When MoCuCo2 [P4/mmm] is calculated with PBE, the cell volume per atom is 12.0 Å3/atom. When C49-titanium disilicide is calculated with r2SCAN, the near-Fermi-level density of states (DOS, window half-width ≈ 0.2 eV) is 0.237 states/eV per atom. When a nanosheet of Hf3S2Se2Te2 (+0.5% in-plane biaxial strain) is calculated with r2SCAN (remark: doubtful), the near-Fermi-level density of states (DOS, window half-width ≈ 0.2 eV) is 0.087 states/eV per atom. Measurements on PbS (Fm-3m) find an electron mass of 0.16 m_e (300 K, n-type, 1-17e17 cm-3, apparent Faraday mass assuming spherical energy surfaces, Faraday rotation). We ran r2SCAN on galena (PbS) [Fm-3m] (at 3 GPa) and found that its m_e* is 0.16 m_0. We ran PW91 on ScAlO3 (scandium aluminate) [#161] (remark: doubtful) and found that its m_e* is 2.89 m_0. When ordered Cd3As1.5Sb0.5 [#166] is calculated with MACE-MPA-0 (machine-learned potential), the E_form is 0.07 eV atom⁻¹. When Al3P2As [#44] is calculated with PBEsol, the ε(0) is 10.9. When InTe (indium monotelluride) [#187] ((0001)-plane biaxial strain: +0.75%) is calculated with PBE+D3(BJ) (remark: without LO-TO splitting), the maximum zone-center phonon frequency (no LO-TO splitting) is 201 1/cm. We ran r2SCAN on Cd4Si3GeN8 [#1] (lattice fixed to that of Zn4Si3GeN8) and found that its mean nearest-neighbor separation is 1.794 Å and its ⟨d⟩ from the Cd site to its 4 NNs is 2.148 Å. We ran WC on a nanosheet of CuTe2Cl and found that its electron affinity χ is 4.11 eV. We ran PET-OMat-S (machine-learned potential) on TaIr3 [Pm-3m] (on the lattice of HfIr3) (remark: without LO-TO splitting) and found that its maximum zone-center phonon frequency (no LO-TO splitting) is 156 1/cm. Experiment gives RuAl (Pm-3m) a bulk modulus of 208 GPa. We ran LDA on RuAl (ruthenium aluminide) [#198] and found that its compression modulus is 215 GPa. We ran PBE on ordered Ge0.5Si0.5O2 [#65] (+2% [010] uniaxial strain) and found that its calculated bandgap energy is 2.54 eV. When Zn2TlNaH6 [#123] (under 5 GPa pressure) is calculated with PBEsol, the density is 6.211 g/cm^3, the mean nearest-neighbor separation is 1.952 Å and the ⟨d⟩ from the H site to its 2 NNs is 1.826 Å. When beta-Zr2N2S (+2.25% [1-100]/[11-20] shear strain) is calculated with PBE, the m_e* is 0.43 m_0. We ran PBEsol on HfN [P63/mmc] (+3.6% uniaxial strain along [0001]) and found that its lowest Γ-point phonon frequency excluding acoustic modes (imaginary reported as negative) is 121.4 1/cm.